Simulation summary

Ru(0001)-(2×2) with 0.25 ML of O in hcp sites, C atom (in C6H5S; bonded to H and 2 C, and to Ru of the surface; C-C 1.41 to 1.44 Å, C-surface Ru 2.36 Å) of reacted PhSH (split into C6H5S (on O and Ru) and H (on Ru)), surface concentration Γ = 0.99 nm⁻² / r2SCAN+rVV10 (remark: other products may be lower) / bond length C-H: 1.09 Å / height above the adsorbate-free surface's top heavy atom: 1.0 Å
hydroxylated (001) surface of anatase TiO2 with 4.7 terminal OH groups per nm², C atom (in C6H15O3Ti; bonded to H, O and 2 C; one of 2 alike) of the adsorbed product of the step O-Ti(OiPr)3* + H2O → O-Ti(OH)(OiPr)2* + iPrOH (earlier: Ti(OiPr)4 binds at O-H and loses OiPr as iPrOH), surface concentration Γ = 0.78 nm⁻² / r2SCAN+rVV10 (remark: the real surface's full reconstruction is left out; the product may have lower forms) / bond length C-H: 1.09 Å / bond length C-O: 1.46 Å / shortest bond length C-C: 1.51 Å / longest bond length C-C: 1.52 Å / height above the adsorbate-free surface's top heavy atom: 1.5 Å
bare TiSi2 (001) substrate (C54 phase), C atom (bonded to H and 2 C, and to Ti of the surface) of intact adsorbed HfCp(NMe2)3, surface concentration Γ = 0.64 nm⁻² / r2SCAN+rVV10 (remark: the thin slab distorts; the surface is metastable, as it has a lower form; partly dissociated, with a bond stretched by over 18%) / bond length C-H: 1.09 Å / shortest bond length C-C: 1.41 Å / longest bond length C-C: 1.42 Å / bond length C-Ti (to the surface): 2.43 Å / height above the adsorbate-free surface's top heavy atom: 2.5 Å
β-Si3N4(0001) slab terminated by 6.0 NH2 and 6.0 NH per square nanometer of surface, C atom (in C2H7AlN; bonded to 2 H, C and Al) of the adsorbed product of the step N-AlEt2* + NH3 → N-AlEt(NH2)* + C2H6 (earlier: AlEt3 monomer binds at N-H and loses Et as C2H6), surface concentration Γ = 0.67 nm⁻² / r2SCAN+rVV10 (remark: the product may have lower forms) / bond length C-H: 1.10 Å / bond length C-C: 1.53 Å / bond length C-Al: 2.01 Å / height above the adsorbate-free surface's top heavy atom: 1.9 Å
W(110) (clean surface), C atom (in C2H6N; bonded to 3 H and N; one of 2 alike) of the adsorbed product of the step SiMe3(NMe2) → SiMe3* + NMe2*, surface concentration Γ = 0.88 nm⁻² / r2SCAN+rVV10 (remark: the product may have lower forms) / bond length C-H: 1.10 Å / bond length C-N: 1.47 Å / height above the adsorbate-free surface's top heavy atom: 2.7 Å
clean α-Al2O3(0001) slab, C atom (bonded to H and 2 C; C-C 1.39 to 1.40 Å) of intact adsorbed ZrCp(NMe2)3, surface concentration Γ = 0.73 nm⁻² / r2SCAN+rVV10 (remark: partly dissociated, with a bond stretched by over 18%; at best metastable, as a reacted form is lower) / bond length C-H: 1.08 Å / height above the adsorbate-free surface's top heavy atom: 3.6 Å
Mo(110), with half a layer of O in threefold hollows (2×1), C atom (bonded to 2 H, C and I) of intact adsorbed EtI, coverage 0.89 per nm² / r2SCAN+rVV10 / bond length C-H: 1.09 Å / bond length C-C: 1.50 Å / bond length C-I: 2.20 Å / height above the adsorbate-free surface's top heavy atom: 2.6 Å
beta-gallia, C atom occupying an O lattice site adjacent to the H interstitial (C_O–H_i), -1 charge state, 3-fold coordinated O site, Cs symmetry / HSE06 at r2SCAN's lattice / bond length C-H (at the defect): 1.082 Å
diamond cubic elemental silicon (Fd-3m), C interstitial adjacent to the H interstitial (C_i–H_i), charge state -1, C1 symmetry / HSE06 at r2SCAN's lattice / bond length C-H (at the defect, 64-site cell, one k-point): 1.104 Å
(101)-oriented α-cristobalite SiO2 with a single-silanol surface concentration of 4.9 × 10¹⁴ cm⁻², C atom (in C10H24MoN3; bonded to 3 H and C; one of 6 alike) of the adsorbed product of the step O-H* + Mo(NtBu)2(NMe2)2 → O-Mo(NtBu)2(NMe2)* + HNMe2, surface concentration Γ = 0.61 nm⁻² / r2SCAN+rVV10 (remark: the product may have lower forms) / bond length C-H: 1.09 Å / bond length C-C: 1.53 Å / height above the adsorbate-free surface's top heavy atom: 1.9 Å
F-terminated m-HfO2(-111) (18.3 F nm⁻²), C atom (bonded to 2 H, O and C) of intact adsorbed EtOH, surface concentration Γ = 0.76 nm⁻² / r2SCAN+rVV10 (remark: the surface is metastable, as it has a lower form; a bond of the surface opens) / bond length C-H: 1.09 Å / bond length C-O: 1.47 Å / bond length C-C: 1.51 Å / height above the adsorbate-free surface's top heavy atom: 1.3 Å
bare monoclinic ZrO2(-111), C atom (bonded to 3 H and C; one of 2 alike) of intact adsorbed Ru(EtCp)2, coverage 0.75 per nm² / r2SCAN+rVV10 / bond length C-H: 1.09 Å / bond length C-C: 1.53 Å / height above the adsorbate-free surface's top heavy atom: 2.7 Å
Si0.5Ge0.5(100)-(2×1), with one H on each dimer atom, C atom (in C3H7O; bonded to H, O and 2 C) of reacted acetone (turned into C3H7O (with H from the slab, on Si)), coverage 0.82 per nm² / r2SCAN+rVV10 (remark: one random arrangement of the alloy; other products may be lower) / bond length C-H: 1.10 Å / bond length C-O: 1.45 Å / bond length C-C: 1.51 Å / height above the adsorbate-free surface's top heavy atom: 1.9 Å
gaseous (cyclopentadienyl)tris(dimethylamido)titanium (TiCp(NMe2)3), C atom (bonded to H, 2 C and Ti; one of 5 alike), isolated-molecule calculation / r2SCAN+rVV10 / bond length C-H: 1.08 Å / shortest bond length C-C: 1.41 Å / longest bond length C-C: 1.42 Å / bond length C-Ti: 2.41 Å
bare Rh(111), C atom (bonded to H and 2 C, and to Rh of the surface; C-C 1.44 to 1.46 Å, C-surface Rh 2.20 Å) of intact adsorbed Ru(EtCp)2, coverage 1.01 per nm² / r2SCAN+rVV10 (remark: partly dissociated, with a bond stretched by over 18%) / bond length C-H: 1.08 Å / height above the adsorbate-free surface's top heavy atom: 2.4 Å
clean CoSi2(111) surface with Si–Co–Si trilayer termination, C atom (bonded to 3 H and Si; one of 2 alike) of intact adsorbed SiMe2(NMe2)2, surface concentration Γ = 0.91 nm⁻² / r2SCAN+rVV10 / bond length C-H: 1.09 Å / bond length C-Si: 1.86 Å / height above the adsorbate-free surface's top heavy atom: 3.0 Å
Ir(111) (clean surface), C atom (in C6H5CoO; bonded to H, 2 C and Co; one of 5 alike) of the adsorbed product of the step CoCp(CO)2 → Co(C5H5)(CO)* + CO*, surface concentration Γ = 0.98 nm⁻² / r2SCAN+rVV10 (remark: the product may have lower forms) / bond length C-H: 1.08 Å / bond length C-C: 1.42 Å / bond length C-Co: 2.08 Å / height above the adsorbate-free surface's top heavy atom: 3.5 Å
bare Cu(111), C atom (bonded to 3 H and C; one of 3 alike) of intact adsorbed tBuCOOH, coverage 1.14 per nm² / r2SCAN+rVV10 / bond length C-H: 1.09 Å / bond length C-C: 1.54 Å / height above the adsorbate-free surface's top heavy atom: 3.8 Å
bare TiN(100), C atom (in C6H18N3Sn; bonded to 3 H and N; one of 6 alike) of reacted Sn(NMe2)4 (split into C6H18N3Sn (on Ti) and C2H6N (on Ti)), coverage 0.86 per nm² / r2SCAN+rVV10 (remark: other products may be lower) / bond length C-H: 1.10 Å / bond length C-N: 1.47 Å / height above the adsorbate-free surface's top heavy atom: 2.9 Å
4H-carborundum (P63mc), C self-interstitial adjacent to the H interstitial (C_i–H_i), 4H structure, charge state -1, defect point group C1 / HSE06 at r2SCAN's lattice (remark: further local modes may be missing) / bond length C-H (at the defect): 1.090 Å
gaseous cyclopentadiene (CpH), C atom (bonded to 2 H and 2 C), isolated-molecule calculation / r2SCAN+rVV10 / bond length C-H: 1.10 Å / shortest bond length C-C: 1.49 Å / longest bond length C-C: 1.50 Å
clean NiSi(010) surface (indexed in Pnma with b as the shortest axis), C atom (bonded to 2 H, C and Al; one of 2 alike) of intact adsorbed AlEt3, surface concentration Γ = 0.89 nm⁻² / r2SCAN+rVV10 (remark: the thin slab distorts; the surface is metastable, as it has a lower form; at best metastable, as a reacted form is lower) / bond length C-H: 1.10 Å / bond length C-C: 1.53 Å / bond length C-Al: 1.98 Å / height above the adsorbate-free surface's top heavy atom: 3.3 Å
bare InP(110), C atom (bonded to 3 H and C) of intact adsorbed EtSH, coverage 0.68 per nm² / r2SCAN+rVV10 / bond length C-H: 1.09 Å / bond length C-C: 1.51 Å / height above the adsorbate-free surface's top heavy atom: 3.4 Å
gaseous pivalic acid (tBuCOOH), C atom (bonded to 3 H and C; one of 3 alike), isolated-molecule calculation / r2SCAN+rVV10 / bond length C-H: 1.09 Å / bond length C-C: 1.54 Å
bare amorphous InGaZnO4, C atom (bonded to H and 2 C; one of 6 alike) of intact adsorbed MgCp2, coverage 0.86 per nm² / r2SCAN+rVV10 (remark: one small patch, and a learned potential made the glass; partly dissociated, with a bond stretched by over 18%; at best metastable, as a reacted form is lower) / bond length C-H: 1.08 Å / shortest bond length C-C: 1.41 Å / longest bond length C-C: 1.42 Å / height above the adsorbate-free surface's top heavy atom: 1.5 Å
AlN(10-10), with one NH2 on each top Al and one H on each top N, C atom (in C3H9AlNO; bonded to H, O and 2 C) of the adsorbed product of the step N-AlMe(OiPr)* + NH3 → N-Al(NH2)(OiPr)* + CH4 (earlier: AlMe2(OiPr) monomer binds at N-H and loses Me as CH4), coverage 1.08 per nm² / r2SCAN+rVV10 (remark: the product may have lower forms) / bond length C-H: 1.10 Å / bond length C-O: 1.41 Å / shortest bond length C-C: 1.52 Å / longest bond length C-C: 1.53 Å / height above the adsorbate-free surface's top heavy atom: 2.2 Å
gaseous tetraisopropoxozirconium (Zr(OiPr)4), C atom (bonded to H, O and 2 C; one of 4 alike), isolated-molecule calculation / r2SCAN+rVV10 / bond length C-H: 1.10 Å / bond length C-O: 1.40 Å / bond length C-C: 1.52 Å